Calculated properties

1. urea (CH4ON2): r2SCAN+rVV10 nitrogen electric field gradient (V_zz) -8.01 ×10²¹ V/m², N quadrupolar asymmetry parameter η_Q 0.29, modulus of the nitrogen nuclear quadrupole coupling e²Qq/h 3.96 MHz, position of the highest-frequency peak in the nitrogen NQR spectrum 3.25 MHz
2. orthorhombic Fe8RhS8 [#69]: r2SCAN meta-GGA iron electric field gradient (V_zz) 2.79 ×10²¹ V/m², Fe quadrupolar asymmetry parameter η_Q 0.95, rhodium electric field gradient (V_zz) 3.25 ×10²¹ V/m², Rh quadrupolar asymmetry parameter η_Q 0.37